1. wurtzite GaN (P63mc), As on N's site next to Zn on Ga's site, charge 0, spin 1/2, about Cs symmetry, nucleus: Ga with 3 N at 1.92 to 1.93 Å and 1 As at 2.29 Å, 2.29 Å from the atom with the most spin: PBEsol on HSE06 geometries ⁶⁹Ga quadrupole coupling constant 13.5 MHz, atomic spin population (Voronoi partitioning) 0.012 electrons